| Crystal | Space group | Method | Calculated energy gap [eV] |
|---|---|---|---|
| Zr5CN4 | P-6m2 | HSE06 | 0.00 |
| Zr4V4SnGe3 | I4mm | HSE12s | 0.00 |